Computed values

Within binary-encounter-Bethe (BEB) theory on G0W0 levels//ωB97X-D3(BJ), gaseous TiCl4(NCMe) (name: (acetonitrile)tetrachlorotitanium) (remark: not checked against measurements) is found to have a total electron impact ionisation cross-section at 12 eV of 0.515 Å², a total electron impact ionisation cross-section at 15 eV of 3.75 Å², a total electron impact ionisation cross-section at 20 eV of 9.40 Å², a total electron impact ionisation cross-section at 30 eV of 17.0 Å², a total electron impact ionisation cross-section at 50 eV of 23.0 Å² and a total electron impact ionisation cross-section at 70 eV of 24.1 Å².

Within binary-encounter-Bethe (BEB) theory on G0W0 levels//ωB97X-D3(BJ), gaseous TaCl5(NCMe) (name: (acetonitrile)pentachlorotantalum) (remark: not checked against measurements) is found to have a total electron impact ionisation cross-section at 12 eV of 0.848 Å², a total electron impact ionisation cross-section at 15 eV of 4.65 Å², a total electron impact ionisation cross-section at 20 eV of 11.6 Å², a total electron impact ionisation cross-section at 30 eV of 20.7 Å², a total electron impact ionisation cross-section at 50 eV of 27.7 Å² and a total electron impact ionisation cross-section at 70 eV of 28.9 Å².

Within binary-encounter-Bethe (BEB) theory on G0W0 levels//ωB97X-D3(BJ), gaseous SiMe2(OEt)2 (name: diethoxydimethylsilane) (remark: not checked against measurements) is found to have a total electron impact ionisation cross-section at 12 eV of 0.426 Å², a total electron impact ionisation cross-section at 15 eV of 2.46 Å², a total electron impact ionisation cross-section at 20 eV of 7.90 Å², a total electron impact ionisation cross-section at 30 eV of 16.1 Å², a total electron impact ionisation cross-section at 50 eV of 22.9 Å² and a total electron impact ionisation cross-section at 70 eV of 24.5 Å².

gaseous SnF3 (name: tin trifluoride) was studied in binary-encounter-Bethe (BEB) theory on G0W0 levels//ωB97X-D3(BJ) (remark: not checked against measurements), where its total electron impact ionisation cross-section at 12 eV equals 0.0206 Å², its total electron impact ionisation cross-section at 15 eV equals 0.153 Å², its total electron impact ionisation cross-section at 20 eV equals 1.36 Å², its total electron impact ionisation cross-section at 30 eV equals 3.50 Å², its total electron impact ionisation cross-section at 50 eV equals 5.65 Å² and its total electron impact ionisation cross-section at 70 eV equals 6.49 Å².

Within binary-encounter-Bethe (BEB) theory on Hartree-Fock orbitals with an ωB97M-V threshold, gaseous FeH2 (name: iron dihydride) (remark: not checked against measurements) is found to have a total electron impact ionisation cross-section at 12 eV of 0.380 Å².